Simulation summary

Calculations on MnCo2Al5 (I4/mmm) with DFT (PBEsol) yield a net magnetization of 0.23 μ_B/atom.

With DFT (PBEsol), we obtain for Mn2Pt3Ni2 (Cm) a net magnetization of 1.19 μ_B/atom.

With DFT (r2SCAN), we obtain for HgZn4S2Te3 (Cm) (-0.75% equibiaxial strain in (001)) a harmonic mean of the directional hole effective masses of 0.224 m₀, a strain energy of 0.871 meV atom⁻¹ and an average in-plane normal stress (+ tensile, − compressive) of -0.668 GPa.

With GFN1-xTB (tight binding), we obtain for Ga4As3Bi (Amm2) (Amm2 order) a cell volume per atom of 27.4 A^3/atom.